Simulation summary

Within PBEsol ΔSCF on r2SCAN+rVV10 geometries, a surface O atom (bonded to 3 Zr, and to Si of the adsorbate; 0.8 Å below the adsorbate-free surface's top heavy atom) beside intact adsorbed Si(OEt)4 on ZrO2(-111) (monoclinic, hydroxylated, bridging OH at 4.5 nm⁻²) (at a coverage of 0.75/nm²) (remark: its lab check passed, but had no case like this; a bond of the surface opens) is found to have a core-level O 1s binding energy (from the vacuum level of the adsorbate-free surface, calibrated to one measured line) of 535.69 eV and a core-level O 1s binding-energy shift (relative to the substrate's own line) of 0.86 eV.